Within HSE06 on r2SCAN geometries, an O atom (bonded to 1 In and 2 Ga; 2.73 Å from the defect) at an O vacancy holding one H (charge +1; as H on metal; the missing O was bonded to 1 In, 1 Ga and 1 Zn; nearest metals Ga at 1.8 Å, Zn at 1.9 Å, In at 2.2 Å, Zn at 3.2 Å and Ga at 3.2 Å) in non-crystalline InGaZnO4 formed by cooling at 270 kelvin per picosecond (remark: such values missed their lab check; a learned potential made the glass) is found to have a quadrupole coupling C_Q of ¹⁷O of 5.32 MHz.

An O atom (bonded to 3 Ga at 1.83 to 1.98 Å) in amorphous Ga2O3 (non-defective cell, melt-quench realization 2) was studied in LAK on r2SCAN geometries (remark: such values missed their lab check; a learned potential made the glass), where its quadrupole coupling C_Q of ¹⁷O equals 5.04 MHz.

Within LAK on r2SCAN geometries, an O atom (bonded to 1 In, 1 Ga and 1 Zn; 3.58 Å from the defect) at an O vacancy holding one H (charge -1; as H on metal; the missing O was bonded to 2 In, 1 Ga and 1 Zn; nearest metals Ga at 1.8 Å, In at 1.9 Å, Zn at 2.6 Å, In at 3.0 Å and Ga at 3.6 Å) in amorphous In-Ga-Zn-O (In:Ga:Zn = 1:3:2) (remark: such values missed their lab check; a learned potential made the glass; it may ionize in a larger cell; metals trap two of the electrons, and in HSE06 such forms are almost never as stable as charge +1) is found to have a quadrupole coupling C_Q of ¹⁷O of 4.85 MHz.

An O atom (bonded to 1 In and 3 Zn; 3.57 Å from the defect) at an O vacancy (charge +2; the missing O was bonded to 1 In, 1 Ga and 2 Zn; nearest metals Zn at 1.7 Å, In at 2.3 Å, Ga at 2.5 Å, Zn at 3.1 Å and Zn at 3.3 Å) in amorphous In-Ga-Zn-O (In:Ga:Zn = 1:1:2) was studied in LAK on r2SCAN geometries (remark: such values missed their lab check; a learned potential made the glass; includes a lasting rearrangement of the glass), where its quadrupole coupling C_Q of ¹⁷O equals -1.61 MHz.